First-principles data

the cobalt platinum silicide CoPt$_{3}$Si$_{4}$ in Pm was studied in optB88-vdW, where its average DOS within approximately ±0.2 eV of the Fermi level equals 0.283 states/eV per atom.
the tantalum chromium phosphide TaCrP$_{8}$ in C2 ((001) in-plane biaxial strain of -1%) was studied in RPBE, where its average DOS within approximately ±0.2 eV of the Fermi level equals 0.251 states/eV per atom.